Relaxed structures from a DFT study of these cases:
- a 2-atom Zn cluster on monolayer 1T-HfS2
- a single Zn adatom on monolayer 1T-HfS2
- a 3-atom Zn cluster on monolayer 1T-HfS2
- a 4-atom Zn cluster on monolayer 1T-HfS2
- a 5-atom Zn cluster on monolayer 1T-HfS2
- a 6-atom Zn cluster on monolayer 1T-HfS2

They can include metastable forms and reference structures, such as a clean host or a free molecule. Learned potentials proposed many of the starting structures, and made any amorphous part.

A slab (Hf16S32Zn5), relaxed in r2SCAN+rVV10:
53
Lattice="14.534 0 0 7.267 12.5868 0 0 0 21.4" pbc="T T F"
S 12.686 5.224 1.945
S 14.496 8.411 1.931
S 18.167 8.37 1.931
S 10.867 2.109 2.002
S 14.544 2.114 2.022
S 5.467 5.223 2.021
S 9.065 5.212 2.003
S 16.362 5.201 1.95
S 7.302 8.365 1.965
S 10.907 8.392 2.004
S 9.1 11.548 2.032
S 12.72 11.555 2.043
S 16.339 11.568 2.003
S 19.987 11.58 1.963
S 3.648 2.095 2.051
S 7.261 2.098 2.06
Hf 14.534 6.289 3.271
Hf 16.341 9.428 3.315
Hf 5.481 9.455 3.291
Hf 10.906 0.041 3.425
Hf 12.69 3.139 3.42
Hf 3.626 6.267 3.382
Hf 7.299 6.28 3.444
Hf 10.872 6.274 3.408
Hf 9.093 9.439 3.449
Hf 12.702 9.464 3.436
Hf 0.006 0.012 3.45
Hf 3.636 0 3.497
Hf 7.272 0.02 3.491
Hf 1.844 3.129 3.464
Hf 9.074 3.144 3.51
Hf 5.454 3.15 3.51
S 16.326 7.343 4.841
S 18.177 10.455 4.838
S 5.458 1.045 4.947
S 9.11 1.034 4.929
S 1.805 1.058 4.923
S 12.714 1.057 4.887
S 3.617 4.239 4.912
S 7.271 4.223 4.939
S 10.923 4.214 4.908
S 14.508 4.245 4.88
S 9.094 7.34 4.889
S 12.732 7.306 4.871
S 5.43 7.383 4.862
S 14.572 10.434 4.897
S 7.231 10.469 4.858
S 10.909 10.468 4.917
Zn 18.834 8.819 6.527
Zn 13.902 5.988 6.561
Zn 15.231 9.014 7.053
Zn 15.46 6.595 8.218
Zn 17.432 7.84 8.156

A slab (Hf16S32Zn5), relaxed in PBEsol:
53
Lattice="14.3895 0 0 7.1948 12.4617 0 0 0 21.1873" pbc="T T F"
S 7.176 2.094 1.864
S 10.842 2.067 1.939
S 5.363 5.194 1.922
S 9.014 5.217 1.87
S 10.789 8.309 1.94
S 17.987 8.293 1.947
S 7.202 8.355 1.923
S 12.553 11.409 1.947
S 16.213 11.404 1.936
S 3.558 2.06 1.982
S 14.394 2.079 2.013
S 12.618 5.172 1.976
S 16.183 5.179 2.001
S 14.39 8.302 1.991
S 8.975 11.444 2.003
S 19.821 11.439 1.979
Hf 7.187 0.027 3.265
Hf 9.009 3.135 3.276
Hf 7.192 6.251 3.281
Hf 5.371 3.112 3.351
Hf 3.589 6.218 3.427
Hf 10.814 6.209 3.368
Hf 12.561 9.326 3.401
Hf 16.217 9.331 3.401
Hf 19.767 9.341 3.373
Hf 9.014 9.353 3.38
Hf 10.787 12.456 3.45
Hf 18.003 12.453 3.396
Hf 14.386 0.046 3.46
Hf 12.582 3.116 3.464
Hf 16.185 3.119 3.477
Hf 14.39 6.232 3.451
S 8.967 1.068 4.807
S 7.209 4.165 4.774
S 8.976 7.231 4.84
S 1.808 1.032 4.923
S 5.455 1.042 4.854
S 12.564 1.032 4.905
S 3.636 4.149 4.88
S 10.722 4.154 4.858
S 14.378 4.16 4.915
S 5.444 7.262 4.858
S 12.561 7.265 4.87
S 16.203 7.28 4.884
S 7.189 10.348 4.916
S 10.787 10.362 4.885
S 14.389 10.408 4.853
S 17.994 10.381 4.865
Zn 7.12 8.662 6.631
Zn 14.443 11.889 6.745
Zn 7.898 1.69 7.193
Zn 8.087 4.075 7.162
Zn 7.928 6.468 7.194

A slab (Hf16S32Zn5), relaxed in rev-vdW-DF2:
53
Lattice="14.5171 0 0 7.2586 12.5722 0 0 0 21.3752" pbc="T T F"
S 7.241 2.109 1.893
S 5.405 5.243 1.946
S 9.102 5.266 1.902
S 7.261 8.427 1.945
S 3.586 2.078 2.001
S 10.937 2.085 1.963
S 14.528 2.095 2.038
S 12.725 5.224 2.007
S 16.328 5.226 2.031
S 10.894 8.38 1.971
S 14.512 8.377 2.023
S 18.146 8.365 1.978
S 9.059 11.547 2.021
S 12.662 11.505 1.976
S 16.358 11.506 1.966
S 19.992 11.539 2.006
Hf 7.247 0.023 3.298
Hf 9.091 3.162 3.303
Hf 7.254 6.306 3.307
Hf 5.413 3.138 3.371
Hf 10.912 6.267 3.411
Hf 9.094 9.437 3.401
Hf 12.673 9.41 3.444
Hf 16.359 9.413 3.434
Hf 19.942 9.424 3.406
Hf 18.165 12.564 3.427
Hf 14.517 0.045 3.485
Hf 12.699 3.142 3.488
Hf 16.33 3.147 3.51
Hf 14.518 6.288 3.485
Hf 18.135 6.273 3.462
Hf 10.88 12.567 3.478
S 9.044 1.077 4.831
S 7.268 4.199 4.799
S 12.681 1.042 4.938
S 5.499 1.056 4.879
S 3.672 4.183 4.918
S 10.826 4.182 4.889
S 5.492 7.325 4.886
S 9.047 7.304 4.864
S 12.68 7.33 4.916
S 16.344 7.346 4.927
S 7.257 10.437 4.939
S 10.874 10.456 4.922
S 14.522 10.506 4.891
S 18.15 10.473 4.903
S 1.822 1.04 4.959
S 14.506 4.194 4.952
Zn 7.218 8.835 6.844
Zn 14.632 11.92 6.943
Zn 7.981 1.693 7.323
Zn 8.126 4.124 7.278
Zn 7.989 6.558 7.347

A slab (Hf16S32Zn5), relaxed in PBEsol:
53
Lattice="14.3895 0 0 7.1948 12.4617 0 0 0 21.1873" pbc="T T F"
S 12.567 5.177 1.905
S 16.196 5.154 1.917
S 7.226 8.283 1.92
S 14.355 8.324 1.902
S 17.984 8.284 1.904
S 19.788 11.463 1.919
S 3.614 2.075 2.002
S 7.189 2.073 2.011
S 10.761 2.09 1.95
S 14.401 2.096 1.972
S 5.409 5.172 1.975
S 8.977 5.162 1.951
S 10.802 8.31 1.954
S 9.01 11.435 1.981
S 12.597 11.44 1.999
S 16.174 11.451 1.961
Hf 14.39 6.228 3.261
Hf 16.18 9.336 3.296
Hf 5.425 9.361 3.273
Hf 10.8 0.043 3.384
Hf 14.395 0.013 3.409
Hf 1.825 3.099 3.426
Hf 12.566 3.112 3.38
Hf 3.592 6.204 3.359
Hf 7.228 6.219 3.402
Hf 10.768 6.215 3.369
Hf 9.003 9.345 3.406
Hf 12.578 9.368 3.406
Hf 3.6 -0.001 3.456
Hf 7.201 0.018 3.46
Hf 5.401 3.118 3.469
Hf 8.987 3.115 3.464
S 5.384 7.297 4.843
S 16.163 7.268 4.846
S 7.16 10.366 4.831
S 17.989 10.365 4.818
S 1.785 1.044 4.889
S 5.401 1.035 4.917
S 9.021 1.028 4.897
S 12.585 1.047 4.854
S 3.582 4.19 4.886
S 7.2 4.18 4.903
S 10.812 4.171 4.876
S 14.363 4.189 4.861
S 12.589 7.241 4.853
S 9.002 7.266 4.856
S 14.423 10.328 4.882
S 10.795 10.363 4.886
Zn 13.78 5.937 6.499
Zn 18.636 8.723 6.459
Zn 15.079 8.861 6.935
Zn 17.251 7.79 8.132
Zn 15.292 6.511 8.213

A slab (Hf16S32Zn5), relaxed in rev-vdW-DF2:
53
Lattice="14.5171 0 0 7.2586 12.5722 0 0 0 21.3752" pbc="T T F"
S 12.677 5.224 1.935
S 16.343 5.2 1.944
S 7.293 8.355 1.947
S 14.483 8.398 1.927
S 18.139 8.357 1.926
S 19.963 11.567 1.946
S 3.641 2.095 2.029
S 7.256 2.093 2.035
S 10.858 2.104 1.978
S 14.529 2.108 1.999
S 5.455 5.224 2.004
S 9.058 5.211 1.982
S 10.897 8.381 1.987
S 9.087 11.534 2.012
S 12.708 11.54 2.02
S 16.322 11.551 1.984
Hf 14.519 6.282 3.291
Hf 5.474 9.444 3.29
Hf 16.322 9.42 3.33
Hf 10.894 0.043 3.419
Hf 14.522 0.012 3.444
Hf 12.678 3.137 3.41
Hf 3.623 6.262 3.392
Hf 7.293 6.272 3.436
Hf 10.863 6.268 3.404
Hf 9.083 9.427 3.441
Hf 12.691 9.454 3.435
Hf 3.632 -0.001 3.484
Hf 7.265 0.021 3.482
Hf 1.84 3.125 3.457
Hf 5.45 3.147 3.496
Hf 9.068 3.143 3.497
S 5.449 1.046 4.947
S 9.097 1.036 4.934
S 1.803 1.051 4.926
S 12.696 1.055 4.894
S 3.615 4.226 4.921
S 7.263 4.214 4.939
S 10.909 4.204 4.915
S 14.489 4.226 4.888
S 9.082 7.33 4.897
S 12.708 7.303 4.885
S 16.304 7.335 4.87
S 5.431 7.37 4.869
S 14.547 10.43 4.902
S 18.153 10.448 4.851
S 7.219 10.453 4.866
S 10.891 10.457 4.922
Zn 13.82 5.945 6.644
Zn 18.873 8.845 6.607
Zn 15.168 9.027 7.194
Zn 17.459 7.787 8.233
Zn 15.473 6.483 8.292

A slab (Hf16S32Zn6), relaxed in r2SCAN+rVV10:
54
Lattice="14.534 0 0 7.267 12.5868 0 0 0 21.4" pbc="T T F"
S 14.601 2.123 1.924
S 9.093 5.226 1.908
S 12.785 5.277 1.911
S 10.964 8.436 1.938
S 7.243 2.084 2.045
S 10.882 2.074 1.96
S 5.412 5.226 2.017
S 16.36 5.246 2.029
S 7.256 8.425 1.968
S 18.152 8.386 2.049
S 19.969 11.535 1.981
S 9.143 11.577 1.966
S 3.656 2.096 2.058
S 14.546 8.419 2.054
S 12.729 11.546 2.074
S 16.332 11.531 2.06
Hf 14.538 0.023 3.326
Hf 12.721 3.141 3.284
Hf 7.283 6.276 3.294
Hf 10.929 6.286 3.295
Hf 9.122 9.45 3.343
Hf 9.072 3.128 3.411
Hf 14.526 6.319 3.444
Hf 19.961 9.456 3.418
Hf 1.834 3.134 3.455
Hf 5.444 3.139 3.506
Hf 18.132 6.274 3.474
Hf 12.707 9.441 3.506
Hf 16.339 9.441 3.516
Hf 10.902 12.575 3.508
Hf 14.522 12.579 3.521
Hf 18.149 12.582 3.452
S 12.736 1.087 4.835
S 10.931 4.196 4.798
S 9.099 7.332 4.778
S 1.74 1.034 4.92
S 9.097 1.073 4.91
S 3.608 4.191 4.941
S 7.297 4.249 4.882
S 14.473 4.173 4.869
S 5.49 7.335 4.896
S 12.653 7.272 4.903
S 16.329 7.316 4.935
S 7.289 10.487 4.852
S 10.842 10.453 4.918
S 18.19 10.495 4.919
S 5.43 1.052 4.961
S 14.516 10.473 4.966
Zn 6.909 6.876 6.885
Zn 7.255 11.749 6.929
Zn 13.303 3.803 7.103
Zn 11.493 5.401 7.114
Zn 9.283 6.372 7.195
Zn 14.056 1.511 7.259

A slab (Hf16S32Zn6), relaxed in r2SCAN+rVV10:
54
Lattice="14.534 0 0 7.267 12.5868 0 0 0 21.4" pbc="T T F"
S 10.904 2.073 1.826
S 14.63 2.109 1.942
S 9.065 5.299 1.937
S 12.748 5.301 1.901
S 19.994 11.488 1.942
S 7.206 2.08 1.99
S 16.392 5.247 2.037
S 7.288 8.401 2.038
S 10.915 8.447 2.005
S 14.543 8.435 2.014
S 9.142 11.544 2.024
S 16.314 11.521 1.995
S 3.634 2.083 2.082
S 5.476 5.227 2.101
S 18.176 8.384 2.053
S 12.709 11.55 2.058
Hf 9.097 3.136 3.208
Hf 12.71 3.148 3.206
Hf 18.156 12.551 3.341
Hf 21.776 12.554 3.32
Hf 10.903 6.322 3.369
Hf 14.525 6.336 3.401
Hf 5.415 3.114 3.502
Hf 16.351 3.176 3.47
Hf 3.636 6.299 3.511
Hf 7.282 6.337 3.473
Hf 5.445 9.429 3.483
Hf 9.091 9.442 3.492
Hf 12.713 9.432 3.501
Hf 16.349 9.435 3.488
Hf 10.925 12.545 3.521
Hf 14.522 12.572 3.474
S 10.914 4.155 4.736
S 9.123 1.096 4.82
S 12.694 1.082 4.752
S 14.434 4.188 4.848
S 7.359 4.146 4.931
S 5.46 7.342 4.938
S 9.112 7.314 4.905
S 12.695 7.299 4.882
S 16.309 7.328 4.919
S 7.25 10.54 4.892
S 14.528 10.493 4.931
S 18.162 10.54 4.886
S 1.734 1.035 4.955
S 5.455 1.036 4.964
S 3.61 4.175 4.951
S 10.886 10.472 4.966
Zn 8.963 3.285 6.513
Zn 14.703 1.172 6.765
Zn 13.424 3.399 7.013
Zn 10.976 2.676 7.622
Zn 12.781 1.15 8.311
Zn 13.938 2.951 9.548

A slab (Hf16S32Zn6), relaxed in r2SCAN+rVV10:
54
Lattice="14.534 0 0 7.267 12.5868 0 0 0 21.4" pbc="T T F"
S 3.636 2.084 1.95
S 5.464 5.253 1.948
S 16.34 5.254 1.95
S 7.293 2.086 1.996
S 10.9 2.074 2.024
S 14.51 2.084 2.001
S 9.098 5.226 2
S 12.704 5.226 2.003
S 7.258 8.413 2
S 10.9 8.391 2.021
S 14.544 8.412 2.002
S 18.169 8.419 1.995
S 9.061 11.536 2.003
S 12.74 11.536 2.001
S 19.963 11.549 2.024
S 16.373 11.551 2.022
Hf 1.817 3.147 3.342
Hf 5.454 3.147 3.344
Hf 3.636 6.297 3.345
Hf 7.296 6.31 3.375
Hf 14.504 6.313 3.377
Hf 10.902 12.551 3.377
Hf 9.102 3.124 3.452
Hf 12.691 3.126 3.453
Hf 10.899 6.293 3.456
Hf 9.082 9.439 3.456
Hf 12.719 9.441 3.459
Hf 16.357 9.471 3.453
Hf 19.974 9.467 3.451
Hf 14.564 12.577 3.453
Hf 18.163 12.584 3.514
Hf 21.77 12.574 3.452
S 1.836 1.069 4.869
S 5.432 1.067 4.873
S 9.066 1.056 4.935
S 12.732 1.058 4.932
S 3.634 4.196 4.869
S 7.241 4.202 4.871
S 10.9 4.193 4.907
S 14.561 4.202 4.87
S 5.443 7.317 4.871
S 9.066 7.332 4.888
S 12.737 7.332 4.888
S 16.358 7.318 4.873
S 7.265 10.49 4.906
S 10.901 10.511 4.888
S 14.536 10.49 4.909
S 18.165 10.47 4.935
Zn 2.428 2.092 7.14
Zn 4.875 2.089 7.14
Zn 15.744 4.204 7.14
Zn 16.963 6.325 7.14
Zn 6.086 4.2 7.158
Zn 4.864 6.319 7.158

A slab (Hf16S32Zn6), relaxed in r2SCAN+rVV10:
54
Lattice="14.534 0 0 7.267 12.5868 0 0 0 21.4" pbc="T T F"
S 10.878 2.141 1.93
S 14.558 2.138 1.94
S 18.15 8.349 1.938
S 16.3 11.52 1.94
S 19.987 11.511 1.857
S 7.25 2.111 2.006
S 5.447 5.231 2.024
S 9.099 5.263 2.026
S 12.713 5.295 2.017
S 16.336 5.262 2.02
S 7.314 8.366 1.981
S 14.49 8.401 2.049
S 9.137 11.516 2.01
S 3.619 2.072 2.066
S 10.93 8.391 2.064
S 12.709 11.502 2.065
Hf 14.51 0.003 3.246
Hf 10.892 0.002 3.266
Hf 5.451 9.402 3.314
Hf 7.265 0.032 3.409
Hf 9.081 3.175 3.426
Hf 12.711 3.173 3.372
Hf 16.341 3.196 3.436
Hf 16.368 9.408 3.374
Hf 5.438 3.149 3.479
Hf 3.637 6.287 3.46
Hf 7.264 6.286 3.461
Hf 10.902 6.285 3.515
Hf 14.531 6.302 3.498
Hf 9.104 9.417 3.473
Hf 12.687 9.411 3.535
Hf 10.937 12.558 3.499
S 12.71 1.023 4.765
S 7.21 10.518 4.826
S 18.205 10.517 4.791
S 1.738 1.044 4.913
S 5.479 1.043 4.926
S 9.138 1.02 4.853
S 3.619 4.203 4.911
S 7.282 4.19 4.905
S 10.916 4.157 4.89
S 14.51 4.169 4.901
S 9.068 7.345 4.931
S 5.451 7.391 4.867
S 16.37 7.377 4.902
S 12.724 7.333 4.971
S 10.881 10.488 4.966
S 14.616 10.522 4.966
Zn 16.205 11.434 6.533
Zn 14.747 0.851 6.744
Zn 20.7 11.227 7.009
Zn 18.268 12.015 7.591
Zn 12.832 0.911 8.294
Zn 21.105 11.636 9.558

A slab (Hf16S32Zn6), relaxed in r2SCAN+rVV10:
54
Lattice="14.534 0 0 7.267 12.5868 0 0 0 21.4" pbc="T T F"
S 7.222 8.418 1.838
S 10.966 8.435 1.835
S 9.079 5.16 1.856
S 12.825 5.18 1.934
S 5.361 5.195 1.994
S 16.364 5.224 2.046
S 14.552 8.372 2.045
S 18.123 8.361 2.014
S 9.075 11.64 1.97
S 12.739 11.562 2.019
S 19.964 11.59 1.998
S 3.604 2.109 2.066
S 7.244 2.096 2.076
S 10.926 2.101 2.063
S 14.576 2.103 2.066
S 16.344 11.548 2.075
Hf 10.949 6.269 3.102
Hf 7.244 6.281 3.168
Hf 9.098 9.479 3.184
Hf 19.936 9.462 3.329
Hf 14.489 0.018 3.445
Hf 9.088 3.11 3.438
Hf 12.745 9.46 3.418
Hf 10.937 12.581 3.446
Hf 7.271 0.004 3.527
Hf 10.887 0.005 3.516
Hf 5.389 3.117 3.503
Hf 12.772 3.128 3.494
Hf 16.357 3.205 3.544
Hf 14.565 6.272 3.49
Hf 18.126 6.277 3.503
Hf 16.343 9.442 3.502
S 9.111 7.344 4.631
S 10.831 10.408 4.845
S 7.289 4.294 4.885
S 10.901 4.319 4.872
S 12.616 7.298 4.852
S 5.548 7.366 4.857
S 7.31 10.382 4.87
S 14.497 10.465 4.943
S 18.215 10.46 4.913
S 1.803 1.019 4.99
S 5.417 1.037 4.969
S 12.735 1.043 4.957
S 9.084 1.089 4.96
S 3.646 4.216 4.989
S 14.519 4.211 4.982
S 16.344 7.34 4.958
Zn 10.967 6.283 6.298
Zn 7.27 8.229 6.281
Zn 7.878 5.604 6.725
Zn 9.241 12.04 6.663
Zn 9.281 9.81 7.389
Zn 9.263 7.401 7.53

A slab (Hf16S32Zn6), relaxed in PBEsol:
54
Lattice="14.3895 0 0 7.1948 12.4617 0 0 0 21.1873" pbc="T T F"
S 3.598 2.072 1.922
S 5.401 5.196 1.922
S 16.185 5.196 1.922
S 7.213 2.068 1.96
S 10.793 2.054 1.976
S 14.372 2.067 1.963
S 9.005 5.17 1.952
S 12.579 5.169 1.953
S 7.181 8.328 1.952
S 10.791 8.307 1.963
S 14.404 8.329 1.95
S 17.988 8.329 1.961
S 8.968 11.425 1.952
S 12.616 11.425 1.95
S 16.21 11.436 1.974
S 19.766 11.435 1.976
Hf 1.799 3.116 3.333
Hf 5.397 3.115 3.334
Hf 3.598 6.232 3.334
Hf 7.224 6.248 3.338
Hf 14.359 6.249 3.337
Hf 10.792 12.426 3.337
Hf 9.014 3.094 3.416
Hf 12.568 3.094 3.417
Hf 10.791 6.23 3.41
Hf 8.992 9.346 3.41
Hf 12.592 9.347 3.409
Hf 16.196 9.377 3.415
Hf 19.777 9.375 3.416
Hf 14.42 12.453 3.414
Hf 21.554 12.452 3.417
Hf 10.791 -0.001 3.473
S 1.819 1.048 4.851
S 5.377 1.046 4.85
S 8.979 1.046 4.904
S 12.604 1.046 4.905
S 3.598 4.154 4.884
S 7.177 4.164 4.852
S 10.792 4.156 4.875
S 14.408 4.167 4.851
S 5.396 7.249 4.852
S 16.186 7.249 4.851
S 8.979 7.261 4.852
S 12.606 7.261 4.851
S 7.196 10.384 4.875
S 10.793 10.402 4.85
S 14.388 10.384 4.873
S 17.986 10.369 4.904
Zn 2.39 2.057 7.089
Zn 4.83 2.051 7.089
Zn 6.035 4.154 7.101
Zn 15.568 4.156 7.089
Zn 4.816 6.265 7.101
Zn 16.782 6.272 7.089

A slab (Hf16S32Zn6), relaxed in rev-vdW-DF2:
54
Lattice="14.5171 0 0 7.2586 12.5722 0 0 0 21.3752" pbc="T T F"
S 3.629 2.083 1.936
S 5.455 5.245 1.936
S 16.321 5.244 1.936
S 7.282 2.083 1.982
S 10.888 2.07 2.006
S 14.494 2.082 1.983
S 9.089 5.22 1.982
S 12.686 5.219 1.983
S 7.25 8.405 1.982
S 10.888 8.382 2.005
S 14.525 8.405 1.982
S 18.147 8.408 1.982
S 9.048 11.52 1.983
S 12.727 11.52 1.982
S 16.355 11.538 2.006
S 19.939 11.538 2.006
Hf 1.815 3.143 3.349
Hf 5.445 3.143 3.349
Hf 3.63 6.287 3.348
Hf 9.096 3.122 3.446
Hf 12.679 3.122 3.446
Hf 7.288 6.303 3.368
Hf 14.487 6.304 3.367
Hf 16.338 9.459 3.446
Hf 19.955 9.459 3.446
Hf 10.888 12.537 3.368
Hf 14.546 12.563 3.446
Hf 21.746 12.562 3.447
Hf 10.887 0 3.513
Hf 10.887 6.286 3.455
Hf 9.073 9.429 3.455
Hf 12.703 9.43 3.455
S 1.834 1.063 4.877
S 5.425 1.062 4.877
S 9.056 1.057 4.942
S 12.719 1.057 4.942
S 3.629 4.191 4.887
S 7.236 4.199 4.877
S 10.888 4.188 4.916
S 14.54 4.2 4.877
S 5.44 7.31 4.877
S 9.054 7.323 4.898
S 12.722 7.322 4.897
S 16.335 7.31 4.877
S 7.257 10.478 4.916
S 10.888 10.5 4.898
S 14.519 10.478 4.916
S 18.146 10.457 4.943
Zn 2.386 2.04 7.236
Zn 4.881 2.037 7.233
Zn 6.121 4.189 7.241
Zn 15.662 4.19 7.236
Zn 4.873 6.349 7.241
Zn 16.907 6.352 7.233

A slab (Hf16S32Zn6), relaxed in PBEsol:
54
Lattice="14.3895 0 0 7.1948 12.4617 0 0 0 21.1873" pbc="T T F"
S 19.782 11.401 1.837
S 10.778 2.108 1.899
S 14.408 2.113 1.901
S 7.238 8.29 1.936
S 17.968 8.275 1.902
S 16.148 11.403 1.917
S 3.583 2.049 2.012
S 7.181 2.086 1.954
S 5.393 5.183 1.972
S 9.012 5.211 1.971
S 12.589 5.242 1.971
S 16.171 5.215 1.969
S 10.822 8.308 2.007
S 14.353 8.319 2.006
S 9.041 11.403 1.967
S 12.586 11.386 2.012
Hf 14.366 0.005 3.234
Hf 10.786 0 3.266
Hf 12.586 3.141 3.345
Hf 5.396 9.315 3.296
Hf 7.195 0.029 3.377
Hf 5.387 3.119 3.433
Hf 8.992 3.14 3.385
Hf 16.18 3.167 3.392
Hf 3.601 6.229 3.42
Hf 7.191 6.226 3.415
Hf 9.012 9.325 3.428
Hf 16.208 9.318 3.359
Hf 10.793 6.222 3.469
Hf 14.387 6.241 3.459
Hf 12.564 9.318 3.492
Hf 10.829 12.432 3.452
S 9.037 1.018 4.84
S 12.585 1.018 4.771
S 5.398 7.309 4.841
S 7.145 10.409 4.81
S 18.025 10.409 4.803
S 1.736 1.038 4.881
S 5.418 1.033 4.887
S 7.207 4.149 4.867
S 10.803 4.117 4.864
S 14.368 4.127 4.872
S 3.582 4.158 4.877
S 8.976 7.271 4.893
S 12.592 7.257 4.937
S 16.206 7.295 4.877
S 10.771 10.382 4.926
S 14.449 10.41 4.939
Zn 16.026 11.352 6.46
Zn 14.591 0.849 6.675
Zn 20.48 11.124 6.953
Zn 18.079 11.927 7.534
Zn 12.707 0.943 8.256
Zn 20.885 11.517 9.489

A slab (Hf16S32Zn6), relaxed in rev-vdW-DF2:
54
Lattice="14.5171 0 0 7.2586 12.5722 0 0 0 21.3752" pbc="T T F"
S 10.874 2.127 1.929
S 14.531 2.132 1.928
S 18.129 8.341 1.925
S 16.292 11.508 1.931
S 19.955 11.503 1.856
S 3.622 2.069 2.039
S 7.244 2.111 1.981
S 5.445 5.231 2.008
S 9.089 5.262 2.009
S 12.701 5.289 2.008
S 16.313 5.265 2.001
S 7.303 8.356 1.964
S 10.918 8.373 2.037
S 14.475 8.381 2.028
S 9.123 11.504 1.987
S 12.693 11.489 2.035
Hf 14.495 0.002 3.258
Hf 5.446 9.396 3.316
Hf 18.138 12.569 3.292
Hf 7.259 0.03 3.397
Hf 9.072 3.17 3.417
Hf 12.697 3.17 3.38
Hf 16.325 3.193 3.418
Hf 16.348 9.4 3.371
Hf 5.436 3.148 3.471
Hf 3.634 6.284 3.457
Hf 7.255 6.283 3.461
Hf 10.889 6.277 3.512
Hf 14.515 6.297 3.5
Hf 9.095 9.409 3.456
Hf 12.675 9.401 3.52
Hf 10.925 12.543 3.482
S 12.698 1.024 4.798
S 7.209 10.501 4.832
S 18.179 10.492 4.816
S 1.744 1.046 4.904
S 5.471 1.04 4.924
S 9.112 1.027 4.864
S 10.898 4.149 4.907
S 3.61 4.192 4.916
S 7.272 4.183 4.912
S 14.501 4.158 4.911
S 9.058 7.343 4.938
S 5.441 7.382 4.882
S 16.353 7.369 4.913
S 12.705 7.329 4.979
S 10.867 10.474 4.963
S 14.586 10.507 4.956
Zn 16.134 11.425 6.627
Zn 14.769 0.886 6.821
Zn 20.696 11.213 7.096
Zn 18.248 12.055 7.652
Zn 12.821 1.019 8.411
Zn 21.111 11.66 9.723
